| formula | symmetry | case | theory | CBM depth below vacuum [eV] |
|---|---|---|---|---|
| Ca2CdSb2(110) surface | No. 62 | 7.7 Å film | HSE03 | 3.29 |
| CaO3 | Aea2 | (010) surface, 9.1 Å film | optB88-vdW | 2.14 |